First-principles data

clean Ru(0001), surface Ru atom (bonded to 9 Ru, and to C and Si of the adsorbate; 0.1 Å above the adsorbate-free surface's top heavy atom) beside the adsorbed product of the step SiMe3* → SiMe2* + Me* (earlier: SiMe3(NMe2) dissociates at its bond to NMe2), adsorbed at a surface density of 0.99 × 10¹⁴ per cm² by RPBE ΔSCF on r²SCAN+rVV10 geometries (remark: its lab check passed, but had no case like this; the product may have lower forms) → BE(Ru 3d5/2) relative to the Fermi edge with single-line experimental calibration 279.75 eV, Ru 3d5/2 CLS relative to the substrate component -0.25 eV
pristine RuAl (110) facet, surface Ru atom (bonded to 6 Al and 4 Ru, and to 2 C of the adsorbate; 0.2 Å above the adsorbate-free surface's top heavy atom) beside intact adsorbed Mo(CO)6, adsorbed at a surface density of 1.00 × 10¹⁴ per cm² by RPBE ΔSCF on r²SCAN+rVV10 geometries (remark: its lab check passed, but had no case like this; its calibration, in a metal, may not carry over; at best metastable, as a reacted form is lower) → BE(Ru 3d5/2) relative to the Fermi edge with single-line experimental calibration 279.20 eV